formula & space group & case & theory & result \\
\hline
Pa2Na2O5Cl2 & I4/mmm & - & HSE06 & calculated direct gap E_g^dir 4.87 eV; calculated band gap with SOC 4.01 eV; calculated minimum direct band gap with spin-orbit coupling 4.21 eV \\
Zr3Rh5 & Cmcm & - & r2SCAN & σ_abs/V for a small spherical nanoparticle in water at λ = 400–700 nm 10 μm²/μm³; σ_abs/V for a small spherical nanoparticle in water at λ = 700–1350 nm 3.9 μm²/μm³ \\
SnGaRh3Ca & P-6m2 & - & r2SCAN & average volume per atom 18.5 Å3/atom \\
GaAuCa2 & Amm2 & - & r2SCAN & DOS at E_F 0.84 per eV per atom \\
NaMgGaS3O12 & R3c & - & r2SCAN & Ga 4s orbital occupancy per atom 0.5; DOS-weighted average of E − E_VBM over occupied Ga 4s states -8.84 eV; Ga 4p orbital occupancy per atom 0.9; DOS-weighted average of E − E_VBM over occupied Ga 4p states -6.86 eV; S 3p orbital occupancy per atom 1.2; DOS-weighted average of E − E_VBM over occupied S 3p states -6.39 eV \\
BeFrPO4 & Pnma & - & r2SCAN & Bader volume averaged over Fr sites 36.8 Å^3; Bader volume averaged over Be sites 1.4 Å^3; Bader volume averaged over P sites 2.6 Å^3; Bader volume averaged over O sites 15.3 Å^3 \\
CsCdZnF6 & Imma & - & r2SCAN & plasma frequency 1.25 eV; Fermi velocity v_F (rms) 1.98 ×10⁵ m/s; ρ_0 × λ 70.9 ×10⁻¹⁶ Ω m²; plasma frequency along the direction where it is lowest 1.09 eV; ħω_p (max) 1.49 eV; product of resistivity and electron mean free path along the most favourable axis 58.2 ×10⁻¹⁶ Ω m² \\
WCs3H7 & Fmm2 & - & r²SCAN shifted to the HSE06 gap & static refractive index n(0) 1.82; optical dielectric constant 3.33; optical constant n at 589 nm 1.88; birefringence in the long-wavelength limit 0.013; 589 nm birefringence 0.021; threshold energy for direct absorption of 1 per micrometer 2.79 eV \\
Al10Ru2Gd & Cmcm & - & r2SCAN & Al 3p orbital occupancy per atom 2.1; occupied Al 3p band center relative to the Fermi level -3.94 eV \\
C12H24Cl2CuMn2N4O8 & P-1 & - & r²SCAN+rVV10 & net magnetization 0.023 T \\
Pd6InAl & P4/mmm & - & r2SCAN & real part of the dielectric constant at a wavelength of 633 nm -5.8; ε_2 at 633 nm 33 \\
YCeH2I4 & P-6m2 & - & HSE06 & calculated energy gap 3.52 eV \\
BiTi3Te & P21/m & - & r2SCAN & Bader volume averaged over Ti sites 13.9 Å^3; Bader volume averaged over Bi sites 32.1 Å^3; Bader volume averaged over Te sites 34.9 Å^3 \\
IrCo3Sb12 & R-3 & 193Ir Mössbauer spectrum & r2SCAN & Ir isomer shift δ (vs. Ir metal) -0.31 mm/s \\
In5BrCl4 & I4/m & - & r²SCAN+rVV10 shifted to the HSE06 gap & ordinary refractive index at 589 nm 2.60; n_c(589 nm) 2.71 \\
La2PN & P2/c & - & r2SCAN & nearest-neighbour La–N distance 2.37 angstrom; nearest-neighbour La–P distance 2.99 angstrom \\
Cu4LaAs2 & P42/mnm & - & r2SCAN & shear modulus G 30.0 GPa; Young's modulus (Y) 82.2 GPa; Poisson's coefficient ν 0.37; crystallographic density D_x 7.86 g/cm^3; inverse volume compressibility 104 GPa; universal anisotropy index A^U 3.0 \\
NpBa2Na3S6 & C2/m & - & r²SCAN+rVV10 & average volume per atom 26.3 Å3/atom \\
TeSO4 & Cc & - & r2SCAN & electron effective mass m* 0.99 mₑ \\
Sn3La5 & P63/mcm & - & r2SCAN & elastic tensor component C11 92.4 GPa; elastic tensor component C12 37.2 GPa; elastic tensor component C13 29.8 GPa; elastic tensor component C33 64.7 GPa; elastic tensor component C44 26.8 GPa \\
InZnPdY & F-43m & - & r2SCAN & K_0 95 GPa \\
Y4GeBiTe2 & P2/m & - & r²SCAN+rVV10 & elastic tensor component C44 55.8 GPa; elastic tensor component C55 51.8 GPa; elastic tensor component C66 41.7 GPa; elastic tensor component C15 -15.9 GPa; elastic tensor component C25 17.7 GPa; elastic tensor component C35 -0.3 GPa \\
PuZnTlS3 & Cmcm & - & r²SCAN+rVV10 & average volume per atom 25.0 Å3/atom \\
Rb3P11 & Pbcn & - & r²SCAN+rVV10 shifted to the HSE06 gap & refractive index along the a axis at 589 nm 2.41; n (E ∥ b, λ = 589 nm) 2.57; n_c(589 nm) 2.60 \\